According to PBEsol0, a bismuth atom occupying a magnesium lattice site (Bi(Mg)) in KMgAs (potassium magnesium arsenide) [Pmmn] (ε_biaxial = -3%, strain plane (100) in the ordered-cell basis, doping level 1/8) (remark: doubtful) has a net spin magnetisation per cell of 0.250 μ_B and a largest local magnetic moment (spin contribution) of 0.073 μ_B. At the DFT-LDA level, a neutral vacancy on the silicon sublattice (V(Si)) in SnSiO4 [Cmmm] (supercell of 24 atoms) shows a net spin magnetisation per cell of 3.956 μ_B and a largest local magnetic moment (spin contribution) of 0.357 μ_B. At the GGA-PBEsol level, a gallium atom occupying a silicon lattice site (Ga(Si)) (6-fold site) in Ge3Si3N8 [R-3m] (substituted fraction x = 1/6) (remark: doubtful: the moment doesn't fit the electron count, so bands are partly filled on this k-mesh) shows a net spin magnetisation per cell of 0.581 μ_B and a largest local magnetic moment (spin contribution) of 0.044 μ_B. At the PW91 level, Ti substituting for Al in GaAlAsSb [Pmm2] (under -3% of biaxial strain in the (001) plane ({001} on the underlying tetragonal axes), 12.5% Ti) shows a net spin magnetisation per cell of 0.931 μ_B and a largest local magnetic moment (spin contribution) of 0.668 μ_B. According to r2SCAN meta-GGA, a gallium atom occupying a nickel lattice site (Ga(Ni)) in ZnNi3O4 (zinc nickel oxide) [R-3m] (substituted fraction x = 1/12) (remark: doubtful: the moment doesn't fit the electron count, so bands are partly filled on this k-mesh) has a net spin magnetisation per cell of 1.46 μ_B and a largest local magnetic moment (spin contribution) of 1.560 μ_B. According to GGA-PBEsol, an oxygen atom occupying a fluorine lattice site (O(F)) (site 5 of 5) in NaCoZr2F11 (sodium cobalt zirconium fluoride) [C2/m] (x_O = 9.09%) has a net spin magnetisation per cell of 4 μ_B and a largest local magnetic moment (spin contribution) of 3.069 μ_B. According to GGA-PBEsol, a neutral vacancy on the magnesium sublattice (V(Mg)) in Mg3ZnO4 (magnesium zinc oxide) [Pm-3m] (supercell of 32 atoms) (remark: doubtful: the moment doesn't fit the electron count, so bands are partly filled on this k-mesh) has a net spin magnetisation per cell of 0.764 μ_B and a largest local magnetic moment (spin contribution) of 0.048 μ_B. At the GGA-PBEsol level, a tellurium atom occupying a chlorine lattice site (Te(Cl)) (next to 1 Ag and 3 Li) in LiAgCl2 (lithium silver chloride) [R3m] (substituted fraction x = 1/14) shows a net spin magnetisation per cell of 0.999 μ_B and a largest local magnetic moment (spin contribution) of 0.344 μ_B. According to LAK, a bromine atom occupying an oxygen lattice site (Br(O)) (site 2 of 3) in Pb2ZrTiO6 (lead zirconium titanium oxide) [I4mm] (substituted fraction x = 1/18) (remark: doubtful) has a net spin magnetisation per cell of 0.100 μ_B and a largest local magnetic moment (spin contribution) of 0.425 μ_B. According to PBE+D3(BJ), an arsenic atom occupying a selenium lattice site (As(Se)) in SnSSe [P6_3mc] (ε_biaxial = +0.75%, strain plane (0001) in the ordered-cell basis, doping level 1/8) (remark: doubtful: the moment doesn't fit the electron count, so bands are partly filled on this k-mesh) has a net spin magnetisation per cell of 0.778 μ_B and a largest local magnetic moment (spin contribution) of 0.173 μ_B. At the r2SCAN+rVV10 level, a niobium atom occupying a tellurium lattice site (Nb(Te)) in Ni3TeO6 [R3] (substituted fraction x = 1/4) (remark: not the ground state) shows a net spin magnetisation per cell of 23 μ_B and a largest local magnetic moment (spin contribution) of 1.649 μ_B. According to rSCAN, a neutral vacancy on the phosphorus sublattice (V(P)) in Ga2PAs [P-4m2] (supercell of 32 atoms) (remark: doubtful) has a net spin magnetisation per cell of 0.333 μ_B and a largest local magnetic moment (spin contribution) of 0.038 μ_B. According to r2SCAN meta-GGA, neutral antisite niobium on the vanadium sublattice (Nb(V)) in VNbC2 (vanadium niobium carbide) [P-6m2] (supercell of 36 atoms) (remark: doubtful) has a net spin magnetisation per cell of 9.082 μ_B. At the r2SCAN meta-GGA level, a gallium atom occupying a titanium lattice site (Ga(Ti)) in TiO2-II [Pbcn] (x_Ga = 25%) shows a net spin magnetisation per cell of 1 μ_B and a largest local magnetic moment (spin contribution) of 0.415 μ_B. At the GGA-PBE level, an iron atom occupying a zinc lattice site (Fe(Zn)) in Li2ZnSnSe4 (lithium zinc tin selenide) [I-4] (substituted fraction x = 1/4) shows a net spin magnetisation per cell of 3.999 μ_B and a largest local magnetic moment (spin contribution) of 3.245 μ_B. At the GGA-PBEsol level, Ga substituting for Si (site 1 of 3) in ZrSiC2 [P3m1] (16.7% Ga) (remark: doubtful) shows a net spin magnetisation per cell of 0.094 μ_B and a largest local magnetic moment (spin contribution) of 0.036 μ_B. At the DFT-LDA level, a nitrogen atom occupying an oxygen lattice site (N(O)) (site 1 of 6) in GaAl3O6 (gallium aluminum oxide) [Cm] (substituted fraction x = 1/18) shows a net spin magnetisation per cell of 1 μ_B and a largest local magnetic moment (spin contribution) of 0.884 μ_B. According to PBE+D3, a neutral vacancy on the germanium sublattice (V(Ge)) (site 1 of 2) in SnGe2N4 [P2_1/m] (supercell of 28 atoms) has a net spin magnetisation per cell of 4 μ_B and a largest local magnetic moment (spin contribution) of 0.900 μ_B. At the PBE0 level, W substituting for Ta in Li2TaNbO6 [R3] (1 in 4) (remark: doubtful) shows a net spin magnetisation per cell of 0.500 μ_B and a largest local magnetic moment (spin contribution) of 0.271 μ_B. According to GGA-PBEsol, an antimony atom occupying a titanium lattice site (Sb(Ti)) in RbKTiCl6 (rubidium potassium titanium chloride) [F-43m] (substituted fraction x = 1/4) has a net spin magnetisation per cell of 1 μ_B and a largest local magnetic moment (spin contribution) of 0.192 μ_B. According to PBE+D3(BJ), Cd substituting for Ga (site 2 of 6) in In2Ga6Se5S3 [P3m1] (5.56% Cd) (remark: doubtful) has a net spin magnetisation per cell of 0.124 μ_B and a largest local magnetic moment (spin contribution) of 0.018 μ_B. At the GGA-PBE level, a neutral vacancy on the arsenic sublattice (V(As)) in Ca2Mg4AsN3 [Cm] (supercell of 50 atoms) (remark: doubtful: the moment doesn't fit the electron count, so bands are partly filled on this k-mesh) shows a net spin magnetisation per cell of 0.889 μ_B and a largest local magnetic moment (spin contribution) of 0.027 μ_B. According to LDA+U, Cr substituting for Mn in MgMnO2 [C2/m] (1 in 8) has a net spin magnetisation per cell of 1 μ_B and a largest local magnetic moment (spin contribution) of 4.595 μ_B. According to DFT-LDA, a nickel atom occupying an iron lattice site (Ni(Fe)) in BaFe2S4 (barium iron sulfide) [P6_3] (substituted fraction x = 1/8) has a net spin magnetisation per cell of 2 μ_B and a largest local magnetic moment (spin contribution) of 2.526 μ_B.